DFT results

compound; space group; case; theory; result
(11-20) UCuGa surface; P6_3/mmc; d_slab = 9.1 Å; r²SCAN; net moment 1.06 μB per atom
ScAg8; I4/mmm; -; r²SCAN; volume 17.7 Å³ per atom